First-principles data

r²SCAN+rVV10 predicts that a neutral missing W atom (site 2 of 3) in ordered W0.75Mo0.25Se0.25Te1.75 (P3m1, no. 156) (relative to the pure elements, supercell of 36 atoms) has a formation energy of 3.14 eV.

hybrid DFT (HSE06) predicts that a neutral missing Rh atom in CuRhSiS4 (Imma, no. 74) (relative to the pure elements, supercell of 56 atoms) (remark: doubtful: it includes the strain energy of another functional's geometry) has a formation energy of 5.89 eV.

SCAN gives a neutral missing Pt atom in Zr2FePtSb2 (I-42d, no. 122) (relative to the pure elements, supercell of 24 atoms) (remark: doubtful: it includes the strain energy of another functional's geometry) a formation energy of 3.34 eV.

PET-OMat-S (machine-learned potential) gives a neutral missing Rb atom in RbPt2Se3 (R-3m, no. 166) (relative to the pure elements, supercell of 24 atoms) a formation energy of 2.26 eV.

MS-B86bl gives a neutral missing Zn atom in Ca2RhZn3 (R-3m, no. 166) (relative to the pure elements, supercell of 24 atoms) (remark: doubtful: it includes the strain energy of another functional's geometry) a formation energy of 1.23 eV.

PET-OMat-S (machine-learned potential) predicts that a neutral C vacancy (next to 1 Cr and 5 Nb) in Nb2WCrC2 (P4mm) (24-atom cell, from the pure elements) has a formation energy of 1.01 eV.

DFT (r2SCAN) predicts that a neutral missing Pt atom in SrCaPt (F-43m, no. 216) (relative to the pure elements, supercell of 48 atoms) has a formation energy of 2.61 eV.

DFT (PBEsol) gives a neutral missing Mg atom (9-fold site) in SrMg5Zn2 (Immm, no. 71) (relative to the pure elements, supercell of 24 atoms) a formation energy of 1.16 eV.

MACE-MPA-0 (machine-learned potential) gives a neutral missing O atom (next to 2 Cu) in Ba3RuCu2O9 (P-3m1, no. 164) (relative to the pure elements, supercell of 30 atoms) a formation energy of 0.34 eV.

DFT (r2SCAN) predicts that a neutral missing N atom (site 7 of 8) in ordered In0.625Ga0.25Al0.125N (P3m1, no. 156) (relative to the pure elements, supercell of 48 atoms) has a formation energy of 1.74 eV.

mBEEF gives a neutral Au-on-Si antisite in RbAu3Si (R3) (35-atom cell, from the pure elements) (remark: doubtful: it includes the strain energy of another functional's geometry) a formation energy of 1.04 eV.

hybrid DFT (HSE06) gives a neutral missing W atom in V6WGe (Pm-3, no. 200) (relative to the pure elements, supercell of 32 atoms) (remark: doubtful: it includes the strain energy of another functional's geometry) a formation energy of 3.03 eV.

PET-OMat-S (machine-learned potential) predicts that a neutral Pb-on-Se antisite defect in MgPbSSe (P-6m2, no. 187) (relative to the pure elements, supercell of 32 atoms) (remark: doubtful: it includes the strain energy of another functional's geometry) has a formation energy of 3.38 eV.

vdW-DF2 gives a neutral Ni-on-Ge antisite defect in FeNi6Ge (P4/mmm, no. 123) (relative to the pure elements, supercell of 32 atoms) (remark: doubtful: it includes the strain energy of another functional's geometry) a formation energy of -0.06 eV.

hybrid DFT (HSE06) predicts that a neutral missing S atom (site 2 of 3) in Na5InS4 (P21/m, no. 11) (relative to the pure elements, supercell of 40 atoms) (remark: doubtful: it includes the strain energy of another functional's geometry) has a formation energy of 2.78 eV.

PBEsol+D3 predicts that a neutral N interstitial in SrMg2N2 (P4mm) (30-atom cell, from the pure elements) (remark: doubtful: it includes the strain energy of another functional's geometry) has a formation energy of 0.28 eV.

hybrid DFT (HSE06) gives a neutral Al-on-Zn antisite (site 2 of 4) in Mg3Zn8Al (Cm) (36-atom cell, from the pure elements) (remark: doubtful: it includes the strain energy of another functional's geometry) a formation energy of 0.34 eV.

DFT (PBEsol) gives a neutral native Al interstitial in ordered In0.5GaAl0.5O3 (R-3, no. 148) (relative to the pure elements, supercell of 40 atoms) a formation energy of 0.43 eV.

hybrid DFT (HSE06) gives a neutral Ag-on-Pt antisite defect (next to 3 Ag and 9 Pt) in Pt3Ag (C2/m, no. 12) (36-site supercell, μ_Ag at the Ag-rich limit) (remark: doubtful: it includes the strain energy of another functional's geometry) a formation energy of 0.26 eV.

hybrid DFT (HSE06) gives a neutral missing Au atom in Sr2Au3Ga6 (P31m, no. 157) (relative to the pure elements, supercell of 33 atoms) (remark: doubtful: it includes the strain energy of another functional's geometry) a formation energy of 1.34 eV.

DFT (r2SCAN) predicts that a neutral Cu-on-Ir antisite defect in Ba2IrCu (R3m, no. 160) (relative to the pure elements, supercell of 28 atoms) has a formation energy of 0.44 eV.

DFT (PBEsol) gives a neutral Te vacancy in Hf4S2Se5Te (Pm) (48-atom cell, from the pure elements) (remark: doubtful: it includes the strain energy of another functional's geometry) a formation energy of 2.25 eV.

DFT (r2SCAN) gives a neutral Li-on-Zr antisite defect (site 2 of 2) in LiZr3 (I4/mmm, no. 139) (32-site supercell, μ_Zr at the Zr-rich limit) a formation energy of -0.06 eV.

PET-OMat-S+D3(BJ) (machine-learned potential) predicts that a neutral missing Sb atom (site 7 of 7) in In3Ga4Sb7 (P1, no. 1) (relative to the pure elements, supercell of 28 atoms) has a formation energy of 2.27 eV.